Calculated properties

[DFT-HSE06] ordered Sn0.0625Si0.4375Ge0.5 (Amm2, orthorhombic), Sn_Si^{×} center (site 3 of 4), 48-atom supercell: calculated widest gap near the Fermi level = 0.983 eV, calculated gap between filled and empty levels = 0.983 eV
[DFT (LDA)] CaAuIn (Pnma), (100) surface, 14.6 Å film (remark: doubtful: it includes the strain energy of another functional's geometry): surface energy = 0.97 J/m²
[BLYP] ZnIn2Se4 (P-42m) (remark: doubtful: it includes the strain energy of another functional's geometry): formation energy = -0.58 eV per atom
[DFT-r2SCAN] Ba4Ir2O9 (P-3m1, trigonal), Se_O center (6-fold site), substituted fraction x = 1/18 (remark: doubtful): density of states within about 0.4 eV of the Fermi level = 0.298 states/eV per atom, spin polarisation near the Fermi level = -33.42 %, net spin moment of the cell = 3.867 μB, largest spin moment on one atom = 0.943 μB
[vdW-DF-C09] Hf2Nb3TiC6 (C2/m), (100) surface, 4.8 Å film (remark: doubtful: it includes the strain energy of another functional's geometry): surface energy = 4.06 J/m²
[PET-MAD-S 1.6 (machine-learned potential)] Ca2Ir3AuGe4 (P-4m2, tetragonal), V_Au^{×} center, 40-atom supercell, referenced to the pure elements: formation energy = 0.15 eV
[rVV10] Hf2ZrS4Te2 (P3m1, trigonal): density of states within about 0.4 eV of the Fermi level = 0.257 states/eV per atom
[DFT-r2SCAN] Mg3La3Au2In (P-62m, hexagonal): volume = 26.1 Å³ per atom
[DFT-PBEsol] WReSe4, 2D form: formation energy = -0.36 eV per atom
[HISS] Y4Rh (I-42d, tetragonal), Pd_Rh center, substituted fraction x = 1/6 (remark: doubtful: the cells may be in different spin or electronic states, so their differences needn't come from the stated change): spin polarisation near the Fermi level = 4.17 %, net spin moment of the cell = 2.095 μB
[DFT-r2SCAN] BaCrS2 (P4/nmm, tetragonal), Al_Cr center, substituted fraction x = 1/8 (remark: doubtful: the moment doesn't fit the electron count, so bands are partly filled on this k-mesh): net spin moment of the cell = 3.669 μB, largest spin moment on one atom = 3.524 μB
[DFT-r2SCAN] D024 TiPt3, W_Ti center (site 1 of 2), substituted fraction x = 1/8: substitution energy = 2.96 eV
[DFT-r2SCAN] Fe4Co3NiB4 (Amm2, orthorhombic), V_B^{×} center, 36-atom supercell: mean outward shift of the defect site's first shell of neighbours = -0.013 Å, largest shift of a host atom = 0.083 Å
[DFT-r2SCAN] Ir3RhAl6 (P3m1, trigonal), V_Al^{×} center (site 3 of 6), 30-atom supercell: density of states within about 0.4 eV of the Fermi level = 0.399 states/eV per atom
[DFT (LDA)] Sr2MgZnBi4 (I-4m2, tetragonal): formation energy = -0.58 eV per atom
[DFT-r2SCAN] La2PdAgGe2 (P-6m2, hexagonal): density of states within about 0.4 eV of the Fermi level = 0.569 states/eV per atom
[DFT-HSE06] In6Al3GaP4As6 (Pm, monoclinic): energy of mixing from In3Ga2P2As3 and In3Al2P2As3 in the R3m structure = -1.807 meV/atom
[DFT-r2SCAN] MgAuF5 (P-1, triclinic), V_Mg^{×} center, 28-atom supercell, referenced to the pure elements: formation energy = 13.00 eV
[DFT-HSE06] ZnAl4As4Se (R3m, rhombohedral), (11-20)-oriented surface, film thickness 6.0 Å: calculated band gap = 1.04 eV
[r2SCAN+rVV10] ordered Mg0.5Zn0.5Sc (P4mm, tetragonal), Al_Zn center, substituted fraction x = 1/8: substitution energy = -0.10 eV
[SevenNet-0 (machine-learned potential)] Pt4Ni3Al2 (C2/m), Pd substituting for Pt (next to 4 Al, 4 Ni and 4 Pt), 1 in 16: substitution energy = 0.14 eV
[DFT-r2SCAN] BaGa2SiSe6 (P1, triclinic), V_Ga^{×} center (site 2 of 2), 30-atom supercell: calculated widest gap near the Fermi level = 1.098 eV, calculated gap between filled and empty levels = 0.464 eV; vs expt.: undoped BaGa2SiSe6 (trigonal, R3): band gap = 2.88 eV
[r2SCAN+rVV10] Pd2In (Pnma): density of states within about 0.4 eV of the Fermi level = 0.365 states/eV per atom
[HSE12s] ScAgZn2 (Fm-3m, cubic), (1 1 0)-oriented surface, film thickness 13.5 Å: calculated band gap = 0.00 eV
[PET-OMAD-S+D3(BJ) (machine-learned potential)] Cd4Se2STe (Cm, monoclinic): bulk modulus = 54 GPa
[DFT-r2SCAN] MgAuCu2 (P4/mmm, tetragonal): lattice constant a = 3.859 Å, lattice constant c = 3.862 Å
[DFT-PBEsol] CsRbHgF6 (P3m1), neutral Cs interstitial, 27-atom cell, from the pure elements: formation energy = -2.64 eV
[DFT-HSE06] Ruddlesden-Popper Ba2SnO4 (I4/mmm, tetragonal), Sc_Ba center, substituted fraction x = 1/10 (remark: doubtful: it includes the strain energy of another functional's geometry): substitution energy = 1.22 eV
[DFT-r2SCAN] CoPt7Ni6 (C2/m, monoclinic), Cu_Pt center (site 1 of 4), substituted fraction x = 1/21 (remark: doubtful): net spin moment of the cell = 30.7 μB
[rVV10] ordered In0.625Ga0.375Se (P3m1, trigonal), Al_In center (site 5 of 5), substituted fraction x = 1/15: substitution energy = -0.59 eV
[PET-MAD-S 1.6 (machine-learned potential)] In2CuAu3Sn3 (P3m1, trigonal), (11-20)-oriented surface, film thickness 4.6 Å: surface energy = 0.63 J/m²
[DFT-HSE06] YFeO3 orthoferrite (remark: doubtful: the run may have ended in a false, metastable or unconverged electronic or spin state): magnetic moment = 0.60 μB per atom